{"formula": "Ti3SiC2", "sg": "P63/mmc", "case": "Fe substituting for Ti (FeTi), most stable of the symmetry-inequivalent sites", "xc": "optB86b-vdW on r2SCAN geometries", "magnetic moment on the Fe atom [μB]": 1.52}
{"formula": "NbSi2", "sg": "P6222", "case": "interstitial Fe", "xc": "RPBE on r2SCAN geometries", "magnetic moment on the Fe atom [μB]": 0.26}